Calculated properties

Compound, Space group, Case, Functional, Average volume per atom [Å^3/atom]
Ca2In2S5, P-3m1, -0.8% biaxial strain in the (0001) plane, PET-MAD-S 1.6+D3(BJ) (machine-learned potential), 24.6